DFT results

Q: What does r²SCAN+rVV10 give for a surface Ir atom (bonded to 9 Ir, and to C of the adsorbate; 0.2 Å above the adsorbate-free surface's top heavy atom) beside intact adsorbed CO on adsorbate-free Ir (111) facet (at a coverage of 0.98/nm²)?
A: The d_min(Ir–Ir) is 2.74 Å, the d_max(Ir–Ir) is 2.84 Å and the length of the Ir-C bond to the adsorbed species is 1.83 Å.